First-principles data

OH-terminated amorphous SiO2 (4.1 OH nm⁻²), band of the O-H stretch of OH bonded to Si (one mode per cell) at the reacting site after the step (O)2Hf(NEtMe)2* + H2O → (O)2Hf(NEtMe)(OH)* + HNEtMe (earlier: Hf(NEtMe)4 binds at O-H and loses NEtMe as HNEtMe, then the grafted group loses NEtMe as HNEtMe to another O-H), 1.5 nm² supercell | r²SCAN+rVV10 (remark: not checked against measurements; one small patch, and a learned potential made the glass; the product may have lower forms) | infrared band strength per cell for out-of-plane polarisation 27 km/mol